DFT results

tetragonal LaRhH2 (space group P4/mmm); r2SCAN; worst-axis resistivity scaling figure of merit ρ0 × λ: 17.1 ×10⁻¹⁶ Ω m²
trigonal InHfS2 (space group P3m1); r²SCAN+rVV10; worst-axis resistivity scaling figure of merit ρ0 × λ: 94.6 ×10⁻¹⁶ Ω m²